DFT results

With r2SCAN+rVV10, we obtain for the (114) surface of LaCo2B2C (I4/mmm) a specific surface energy of 1.8 J m⁻².

Calculations on a (22-41)-oriented surface of Nb3IrAl2 (P6/mmm, no. 191) with r2SCAN yield a specific surface energy of 2.4 J m⁻².